- amorphous In-Ga-Zn oxide (In:Ga:Zn = 2:3:1), Ga atom (bonded to 4 O; 3.95 Å from the defect) at an O vacancy holding one H (charge +1; as H on metal; the missing O was bonded to 2 Ga and 1 Zn; nearest metals Ga at 1.7 Å, Zn at 2.2 Å, Ga at 2.2 Å, Zn at 2.8 Å and Ga at 3.2 Å): r2SCAN meta-GGA (remark: not checked against measurements; a learned potential made the glass; includes a lasting rearrangement of the glass; without the cell's charged background, about 0.2 eV higher per unit of positive charge; with the core hole its sign may differ) ΔEB(Ga 1s, initial state) with respect to the pristine-film Ga average -0.32 eV, Ga 1s BE shift (initial state only, same atom, defective minus pristine) 0.26 eV